MgTiN2 [R-3m], (10-10) surface, 3.5 Å film | r2SCAN+D3(BJ) | electron affinity: 3.03 eV
beta-BiFeO₃, (100) slab, film 5.5 angstroms in thickness | DFT-HSE06 (remark: not the ground state) | electron affinity: 3.51 eV
Cr1 Li1 Se2 [P3̄m1, no. 164], (101̄0) slab, film 9.5 angstroms in thickness | HISS | electron affinity: 5.02 eV
Br2 Ca1 Hg1 [R3̄m, no. 166], (112̄0) slab, film 10.4 angstroms in thickness | r2SCAN+SOC | electron affinity: 2.39 eV
Li4UO5 [I4/m], (110) surface, 9.5 Å film | sX-LDA | electron affinity: 2.98 eV
Cd1 Mg1 Se4 Zn2 [Cm, no. 8], (010) slab, film 4.1 angstroms in thickness | DFT (LDA) | electron affinity: 3.67 eV
Hg2 Mg1 Te3 [Cmc2₁, no. 36], (100) slab, film 13.7 angstroms in thickness | DFT-HSE06 | electron affinity: 4.00 eV
Mo2 S5 Se3 Sn2 [Cm, no. 8], nanosheet, thickness 1 layer | r2SCAN+D3(BJ)-ATM (remark: doubtful) | electron affinity: 5.16 eV
Be1 Hg1 S2 [I4̄2d, no. 122], (110) slab, film 3.8 angstroms in thickness | DFT-PBEsol | electron affinity: 3.93 eV
CaZnPH [R-3m], (11-20) surface, 9.9 Å film | DFT (LDA) | electron affinity: 2.90 eV
Bi2 O2 S1 [Pnnm, no. 58], (001) slab, film 7.6 angstroms in thickness | DFT-r2SCAN | electron affinity: 3.13 eV
In1 Sb1 Sn2 Te5 [Cmc2₁, no. 36], nanosheet, 2L | HSE12s | electron affinity: 3.63 eV
AgInTe2 [P3m1], (11-20) surface, 4.6 Å film | DFT (LDA) | electron affinity: 3.96 eV
Cl4 Fe1 Li1 [I4̄, no. 82], (100) slab, film 5.6 angstroms in thickness | DFT-PBEsol | electron affinity: 6.02 eV
GaBN2 [P3m1], (11-20) surface, 7.2 Å film | mTASK | electron affinity: 1.73 eV
MnGa2O4 [C2/m], (010) surface, 7.5 Å film | r2SCAN+rVV10 (remark: not the ground state) | electron affinity: 3.72 eV
As1 Be2 P1 Sr1 [I4mm, no. 107], (100) slab, film 3.7 angstroms in thickness | DFT-r2SCAN (remark: doubtful: the cells may differ in a second way, such as a distortion that only some of them made, so their differences needn't come from the stated change) | electron affinity: 2.92 eV
MgSnFeF6 [C2], (100) surface, 5.3 Å film | DFT-PBEsol | electron affinity: 3.67 eV
ordered In₀.₇₅Al₀.₂₅As [P3m1, no. 156], (112̄0) slab, film 8.4 angstroms in thickness | r2SCAN+rVV10 | electron affinity: 3.83 eV
Ge1 Sc2 Te1 [R3m, no. 160], (112̄0) slab, film 4.0 angstroms in thickness | DFT-r2SCAN | electron affinity: 3.91 eV
Ag2 Ra1 Se4 Sn1 [I222, no. 23], (010) slab, film 11.3 angstroms in thickness | DFT-r2SCAN | electron affinity: 3.96 eV
Ac1 Cl1 S1 [F4̄3m, no. 216], (110) slab, film 12.3 angstroms in thickness | DFT-r2SCAN | electron affinity: 1.48 eV
CsInBr2 [C2/c], (001) surface, 10.0 Å film | mTASK | electron affinity: 0.34 eV
Cu1 Sb1 Se3 Sn1 [P2₁/m, no. 11], (010) slab, film 4.0 angstroms in thickness | DFT-HSE06 | electron affinity: 4.05 eV